At the HSE06 on r²SCAN geometries level, a Zn atom (bonded to 4 O at 1.91 to 2.03 Å) in amorphous InGaZnO4 (no defects, quench #4) (remark: such values missed their lab check; a learned potential made the glass) shows a nuclear quadrupole coupling constant C_Q of ⁶⁷Zn of 17.0 MHz.